DFT results

Q: What does DFT-r2SCAN give for Pd₆AuAg in P4/mmm (at the lattice parameters of Pd₆AuCu)?
A: The elastic tensor component C44 is 90.53 GPa, the ν_H is 0.369, the polycrystalline longitudinal elastic wave velocity v_l is 4.730 km/s, the polycrystalline transverse sound velocity is 2.152 km/s and the θ_D from elastic constants is 294.0 K.